Simulation summary

| compound | symmetry | method | calculated Eg (with SOC) [eV] |
|---|---|---|---|
| NiPd₂Pt₃ | C2/c | r²SCAN | 0.00 |
| Ge₂Te₃ | P3̄1m | HSE | 0.00 |